DFT results

[DFT (r2SCAN)] CoFe₃ (space group P4/mmm): heat of formation = -0.1 eV atom⁻¹